According to GGA-PBE, InGa4P3As2 (R3m) (remark: doubtful: it includes the strain energy of another functional's geometry) has an enthalpy of formation of -0.3 eV per atom. According to vdW-DF2, SnPS3 (Pc) (remark: doubtful: it includes the strain energy of another functional's geometry) has an enthalpy of formation of -0.5 eV per atom. At the GGA-PBE level, In3AlN2As2 (R3m) shows an enthalpy of formation of 0.0 eV per atom. At the SevenNet-0 (machine-learned potential) level, SiO2 (P6222) shows an enthalpy of formation of -2.8 eV per atom. Experiment gives SiO2 (phase not stated) a formation enthalpy of -910.9 kJ/mol (298 K). According to r²SCAN+rVV10, tetragonal Cu2FeTiSe4 (I-42m) (remark: doubtful: it includes the strain energy of another functional's geometry) has an enthalpy of formation of -0.6 eV per atom. At the PET-MAD-S 1.6 (machine-learned potential) level, rhombohedral NaLiAs2F12 (R-3m) shows an enthalpy of formation of -2.6 eV per atom. At the vdW-DF-C09 level, tetragonal Ca2GaTaN4 (P4mm) (remark: doubtful: it includes the strain energy of another functional's geometry) shows an enthalpy of formation of -1.3 eV per atom. At the PET-OMAD-S (machine-learned potential) level, tetragonal W3Al5 (P4/mmm) shows an enthalpy of formation of 0.0 eV per atom. At the PET-MAD-S 1.6 (machine-learned potential) level, monoclinic HfZrN2 (C2/m) shows an enthalpy of formation of -2.0 eV per atom. According to r²SCAN, trigonal Ag3Bi2ScSe6 (P-3m1) has an enthalpy of formation of -0.6 eV per atom. According to optB88-vdW, hexagonal CoCu (P-6m2) (remark: doubtful: it includes the strain energy of another functional's geometry) has an enthalpy of formation of 0.2 eV per atom. At the optB88-vdW level, trigonal Ti2S3Se (P3m1) shows an enthalpy of formation of -1.5 eV per atom. According to LDA, orthorhombic W2Se3Te (Imm2) (Imm2 ordering, 36% unlike pairs) (remark: doubtful: it includes the strain energy of another functional's geometry) has an enthalpy of formation of -0.4 eV per atom. According to MACE-MPA-0 (machine-learned potential), InSc2AlSe6 (R3) has an enthalpy of formation of -1.1 eV per atom. At the PET-OMAD-S (machine-learned potential) level, TiTaSi4 (F222) shows an enthalpy of formation of -0.6 eV per atom. According to PET-OMAD-S (machine-learned potential), SnGe3S4 (Cm) has an enthalpy of formation of -0.3 eV per atom.